{"compound": "W2S3Se", "space_group": "Cm", "method": "DFT (LDA)", "theoretical largest eigenvalue gap in the neighborhood of the Fermi level [eV]": 0.954, "theoretical HOMO-LUMO energy gap ΔEHL [eV]": 0.954}
{"compound": "Al2SeS", "system": "neutral S monovacancy (V_S) in a sheet, calculated in a cell of 36 atoms", "method": "DFT (LDA)", "electron affinity χ [eV]": 4.59}
{"compound": "D022 TaAl3", "space_group": "I4/mmm", "system": "(100) surface, 3.9 Å film", "method": "DFT-PBEsol", "remark": "doubtful: it includes the strain energy of another functional's geometry", "surface formation energy [J m-2]": 2.19}
{"compound": "GaTe", "system": "neutral Te-on-Ga antisite in a sheet, 36-atom cell", "method": "DFT (r2SCAN)", "remark": "doubtful", "work function φ [eV]": 4.82}